| Formula | Symmetry | Theory | Average volume per atom [Å^3/atom] |
|---|---|---|---|
| ZrOTe | P4/nmm | r²SCAN | 20.7 |
| CaZnBi<sub>2</sub> | P4/nmm, No. 129 | r2SCAN+rVV10 | 27.1 |